First-principles data

Task: estimate the PBEsol result for Pca2₁ ZrO2 with 3.12% Be on cation sites, compensated by vacancies on 1.56% of O sites (relaxed lattice parameters and positions (zero stress), one Zr31BeO63 SQS, no configurational averaging).
Answer: one third of the trace of the static dielectric tensor at fixed strain 29.8, κ along the long axis a (static, fixed strain) 23.6, static dielectric constant along b at fixed strain 29.9 and static dielectric constant along the polar c axis at fixed strain 35.8

Q: What does PBEsol give for Er-doped tetragonal (P42/nmc) ZrO2 with Er on 6.25% of cation sites and compensating vacancies on 1.56% of O sites (on a (111) polar-phase template at +2% epitaxial strain, in its own energetically favored orientation, one Zr30Er2O63 quasirandom configuration) (remark: the same calculation in r2SCAN+rVV10 missed its lab check; the tetragonal cell is distorted, and is tetragonal only on average)?
A: The one third of the trace of the static dielectric tensor at fixed strain is 37.5, the static permittivity normal to the film at fixed strain, with its fourfold axis at about 55° to the film's normal is 28.5, the smallest principal component of the clamped static dielectric tensor is 21.9, the intermediate principal static dielectric constant at constant strain is 34.4 and the highest principal static relative permittivity at constant strain is 56.4.